DFT results

With PBEsol, we obtain for cubic TiIr2Ga (Fm-3m, #225) (keeping the MnIr2Ga lattice) a density of states within about 0.2 eV of the Fermi energy of 1.290 states/eV per atom and a ⟨v_F⟩ of 1.914 10⁵ m/s.
With PBEsol, we obtain for TiCrNiAl (F-43m) (-2.4% uniaxial strain along [001]) a magnetic moment of 0.28 μB per atom.
Calculations on tetragonal ZrCu2Sn2 (I4/mmm, #139) with LDA (remark: without LO-TO splitting) yield a top zone-centre optical mode of 228 cm⁻¹.
Calculations on cubic BeCd3Se4 (P-43m, #215) with r2SCAN yield an orientationally averaged electronic relative permittivity ε_r,∞ of 6.326, an isotropically averaged refractive index n(λ → ∞) of 2.515 and a refractive index difference n_e − n_o of 0.000.
Calculations on monoclinic ordered Ba0.2Ca0.8O (C2/m, #12) with rigid-ion Morse (force field) yield a shear modulus (VRH average) of 52.38 GPa, a Hill Young's modulus E_H of 133.1 GPa, a Hill-averaged Poisson ratio of 0.271, a v_L (polycrystal) of 6.283 km/s, a polycrystalline transverse sound velocity of 3.524 km/s and a Debye temperature from elastic constants of 474.9 K.
With PET-OMat-S (machine-learned potential), we obtain for tetragonal Nb2MoZn (P4/mmm, #123) a formation enthalpy of -0.05 eV/atom.
With PBEsol, we obtain for hexagonal SrZn3Ag2 (P6/mmm, #191) (keeping the SrAu3Ag2 lattice) a ρλ along the c-axis of 10.35 10⁻¹⁶ Ω m².
With r2SCAN, we obtain for Zr2TaRu6Al3 (Cmmm) a lowest zone-centre optic mode frequency (negative when imaginary) of 110.4 cm⁻¹.